Ne + Cl system (two neutral atoms in free space), lowest electronic state found, relative to the separate atoms; scalar-relativistic MP2 (remark: not checked against measurements); interaction energy at a separation of 0.125 Å: 8773.7 eV; interaction energy at a separation of 0.15 Å: 6470.7 eV; interaction energy at a separation of 0.2 Å: 3814.2 eV; interaction energy at a separation of 0.25 Å: 2399.2 eV; interaction energy at a separation of 0.3 Å: 1594.7 eV; interaction energy at a separation of 0.4 Å: 819.7 eV
H + Hg system (two neutral atoms in free space), lowest electronic state found, relative to the separate atoms; scalar-relativistic r2SCAN (remark: not checked against measurements); interaction energy at a separation of 0.07 Å: 8614.1 eV; interaction energy at a separation of 0.1 Å: 4900.3 eV; interaction energy at a separation of 0.125 Å: 3344.5 eV; interaction energy at a separation of 0.15 Å: 2384.2 eV; interaction energy at a separation of 0.2 Å: 1324.5 eV; interaction energy at a separation of 0.25 Å: 813.7 eV
an isolated pair of neutral Ru and Re atoms, lowest electronic state found, relative to the separate atoms; scalar-relativistic CCSD(T) (remark: not checked against measurements; lacks spin-orbit coupling, which matters here); interaction energy at a separation of 1.2 Å: 81.51 eV; interaction energy at a separation of 1.3 Å: 47.17 eV; interaction energy at a separation of 1.4 Å: 26.15 eV; interaction energy at a separation of 1.5 Å: 13.44 eV; interaction energy at a separation of 1.6 Å: 5.932 eV; interaction energy at a separation of 2 Å: -0.890 eV
V + Pb system (two neutral atoms in free space), lowest electronic state found, relative to the separate atoms; scalar-relativistic r2SCAN (remark: not checked against measurements); interaction energy at a separation of 0.3 Å: 10483.3 eV; interaction energy at a separation of 0.35 Å: 6993.6 eV; interaction energy at a separation of 0.4 Å: 4779.3 eV; interaction energy at a separation of 0.45 Å: 3379.8 eV; interaction energy at a separation of 0.5 Å: 2461.1 eV; interaction energy at a separation of 0.6 Å: 1363.1 eV
an isolated pair of neutral Ar and Ag atoms, lowest electronic state found, relative to the separate atoms; scalar-relativistic LDA (remark: not checked against measurements); interaction energy at a separation of 1.2 Å: 51.02 eV; interaction energy at a separation of 1.3 Å: 33.78 eV; interaction energy at a separation of 1.4 Å: 22.27 eV; interaction energy at a separation of 1.5 Å: 14.56 eV; interaction energy at a separation of 1.6 Å: 9.444 eV; interaction energy at a separation of 1.8 Å: 3.882 eV
K + Tl system (two neutral atoms in free space), lowest electronic state found, relative to the separate atoms; scalar-relativistic PBE0 (remark: not checked against measurements); interaction energy at a separation of 0.3 Å: 8843.6 eV; interaction energy at a separation of 0.35 Å: 5960.0 eV; interaction energy at a separation of 0.4 Å: 4127.3 eV; interaction energy at a separation of 0.45 Å: 2930.8 eV; interaction energy at a separation of 0.5 Å: 2138.0 eV; interaction energy at a separation of 0.6 Å: 1217.9 eV
Kr + Os system (two neutral atoms in free space), lowest electronic state found, relative to the separate atoms; scalar-relativistic CCSD(T) (remark: not checked against measurements; lacks spin-orbit coupling, which matters here; less sure, as one determinant describes the pair poorly); interaction energy at a separation of 2 Å: 3.701 eV
Be + Mg system (two neutral atoms in free space), lowest electronic state found, relative to the separate atoms; scalar-relativistic r2SCAN (remark: not checked against measurements); interaction energy at a separation of 0.05 Å: 9944.4 eV; interaction energy at a separation of 0.07 Å: 6377.3 eV; interaction energy at a separation of 0.1 Å: 3825.9 eV; interaction energy at a separation of 0.125 Å: 2696.9 eV; interaction energy at a separation of 0.15 Å: 1986.2 eV; interaction energy at a separation of 0.2 Å: 1185.8 eV
an isolated pair of neutral Y and Ag atoms, lowest electronic state found, relative to the separate atoms; scalar-relativistic ωB97M-V (remark: not checked against measurements); interaction energy at a separation of 0.3 Å: 10849.2 eV; interaction energy at a separation of 0.35 Å: 7415.8 eV; interaction energy at a separation of 0.4 Å: 5211.3 eV; interaction energy at a separation of 0.45 Å: 3669.5 eV; interaction energy at a separation of 0.5 Å: 2665.7 eV; interaction energy at a separation of 0.6 Å: 1520.7 eV
an isolated pair of neutral Te and Ir atoms, lowest electronic state found, relative to the separate atoms; scalar-relativistic PBE0 (remark: not checked against measurements; lacks spin-orbit coupling, which matters here); interaction energy at a separation of 1.2 Å: 131.8 eV; interaction energy at a separation of 1.3 Å: 84.26 eV; interaction energy at a separation of 1.4 Å: 53.15 eV; interaction energy at a separation of 1.5 Å: 32.46 eV; interaction energy at a separation of 1.6 Å: 19.02 eV; interaction energy at a separation of 1.8 Å: 4.737 eV
an isolated pair of neutral Br and W atoms, lowest electronic state found, relative to the separate atoms; scalar-relativistic ωB97M-V (remark: not checked against measurements); interaction energy at a separation of 0.35 Å: 8843.1 eV; interaction energy at a separation of 0.4 Å: 6039.8 eV; interaction energy at a separation of 0.45 Å: 4259.6 eV; interaction energy at a separation of 0.5 Å: 3055.6 eV; interaction energy at a separation of 0.6 Å: 1597.8 eV; interaction energy at a separation of 0.7 Å: 891.4 eV
Ar + Fe system (two neutral atoms in free space), lowest electronic state found, relative to the separate atoms; scalar-relativistic r2SCAN (remark: not checked against measurements); interaction energy at a separation of 1.1 Å: 44.92 eV; interaction energy at a separation of 1.2 Å: 29.98 eV; interaction energy at a separation of 1.3 Å: 19.93 eV; interaction energy at a separation of 1.4 Å: 13.26 eV; interaction energy at a separation of 1.5 Å: 8.890 eV; interaction energy at a separation of 1.6 Å: 6.071 eV
O + I system (two neutral atoms in free space), lowest electronic state found, relative to the separate atoms; scalar-relativistic ωB97M-V (remark: not checked against measurements); interaction energy at a separation of 1.1 Å: 41.35 eV; interaction energy at a separation of 1.2 Å: 22.91 eV; interaction energy at a separation of 1.3 Å: 11.69 eV; interaction energy at a separation of 1.4 Å: 5.020 eV; interaction energy at a separation of 1.5 Å: 1.177 eV; interaction energy at a separation of 1.6 Å: -0.927 eV
Mg + Sc system (two neutral atoms in free space), lowest electronic state found, relative to the separate atoms; scalar-relativistic Hartree-Fock (remark: not checked against measurements); interaction energy at a separation of 1.6 Å: 9.575 eV; interaction energy at a separation of 1.8 Å: 5.780 eV; interaction energy at a separation of 2 Å: 3.617 eV; interaction energy at a separation of 2.2 Å: 2.318 eV; interaction energy at a separation of 2.4 Å: 1.550 eV; interaction energy at a separation of 2.6 Å: 1.122 eV
K + Sc system (two neutral atoms in free space), lowest electronic state found, relative to the separate atoms; scalar-relativistic MP2 (remark: not checked against measurements); interaction energy at a separation of 2 Å: 3.405 eV; interaction energy at a separation of 2.2 Å: 2.158 eV; interaction energy at a separation of 2.4 Å: 1.485 eV; interaction energy at a separation of 2.6 Å: 1.094 eV; interaction energy at a separation of 2.8 Å: 0.864 eV
Ni + Lu system (two neutral atoms in free space), lowest electronic state found, relative to the separate atoms; scalar-relativistic CCSD(T) (remark: not checked against measurements; less sure, as one determinant describes the pair poorly); interaction energy at a separation of 1 Å: 126.8 eV; interaction energy at a separation of 1.1 Å: 75.32 eV; interaction energy at a separation of 1.2 Å: 44.41 eV
an isolated pair of neutral Mn and Ta atoms, lowest electronic state found, relative to the separate atoms; scalar-relativistic Hartree-Fock (remark: not checked against measurements); interaction energy at a separation of 0.3 Å: 10046.9 eV; interaction energy at a separation of 0.35 Å: 6675.9 eV; interaction energy at a separation of 0.4 Å: 4521.7 eV; interaction energy at a separation of 0.45 Å: 3139.2 eV; interaction energy at a separation of 0.5 Å: 2240.5 eV; interaction energy at a separation of 0.6 Å: 1209.5 eV
C + Tl system (two neutral atoms in free space), lowest electronic state found, relative to the separate atoms; scalar-relativistic r2SCAN (remark: not checked against measurements); interaction energy at a separation of 0.2 Å: 7677.6 eV; interaction energy at a separation of 0.25 Å: 4767.6 eV; interaction energy at a separation of 0.3 Å: 3127.1 eV; interaction energy at a separation of 0.35 Å: 2115.5 eV; interaction energy at a separation of 0.4 Å: 1480.9 eV; interaction energy at a separation of 0.45 Å: 1070.0 eV
an isolated pair of neutral Mn and Sr atoms, lowest electronic state found, relative to the separate atoms; scalar-relativistic PBE0 (remark: not checked against measurements); interaction energy at a separation of 0.6 Å: 887.5 eV; interaction energy at a separation of 0.7 Å: 523.6 eV; interaction energy at a separation of 0.8 Å: 306.4 eV; interaction energy at a separation of 0.9 Å: 182.3 eV; interaction energy at a separation of 1 Å: 113.2 eV; interaction energy at a separation of 1.1 Å: 71.16 eV
Sr + Cs system (two neutral atoms in free space), lowest electronic state found, relative to the separate atoms; scalar-relativistic ωB97M-V (remark: not checked against measurements); interaction energy at a separation of 0.35 Å: 8156.4 eV; interaction energy at a separation of 0.4 Å: 5587.9 eV; interaction energy at a separation of 0.45 Å: 3993.7 eV; interaction energy at a separation of 0.5 Å: 2966.5 eV; interaction energy at a separation of 0.6 Å: 1731.0 eV; interaction energy at a separation of 0.7 Å: 1027.6 eV
C + Te system (two neutral atoms in free space), lowest electronic state found, relative to the separate atoms; scalar-relativistic MP2 (remark: not checked against measurements); interaction energy at a separation of 1 Å: 59.33 eV; interaction energy at a separation of 1.1 Å: 36.16 eV; interaction energy at a separation of 1.2 Å: 20.46 eV; interaction energy at a separation of 1.3 Å: 10.06 eV; interaction energy at a separation of 1.4 Å: 3.372 eV; interaction energy at a separation of 1.5 Å: -0.777 eV
Cd + In system (two neutral atoms in free space), lowest electronic state found, relative to the separate atoms; scalar-relativistic r2SCAN (remark: not checked against measurements); interaction energy at a separation of 1.4 Å: 49.15 eV; interaction energy at a separation of 1.5 Å: 32.28 eV; interaction energy at a separation of 1.6 Å: 21.32 eV; interaction energy at a separation of 1.8 Å: 9.160 eV; interaction energy at a separation of 2 Å: 3.785 eV; interaction energy at a separation of 2.2 Å: 1.353 eV
an isolated pair of neutral P and Lu atoms, lowest electronic state found, relative to the separate atoms; scalar-relativistic ωB97M-V (remark: not checked against measurements); interaction energy at a separation of 1.2 Å: 48.28 eV; interaction energy at a separation of 1.3 Å: 30.81 eV; interaction energy at a separation of 1.4 Å: 19.76 eV; interaction energy at a separation of 1.5 Å: 12.55 eV; interaction energy at a separation of 1.6 Å: 7.493 eV; interaction energy at a separation of 1.8 Å: 1.228 eV
Rb + Zr system (two neutral atoms in free space), lowest electronic state found, relative to the separate atoms; scalar-relativistic Hartree-Fock (remark: not checked against measurements); interaction energy at a separation of 2.2 Å: 3.721 eV; interaction energy at a separation of 2.4 Å: 2.189 eV; interaction energy at a separation of 2.6 Å: 1.349 eV; interaction energy at a separation of 2.8 Å: 0.838 eV; interaction energy at a separation of 3 Å: 0.512 eV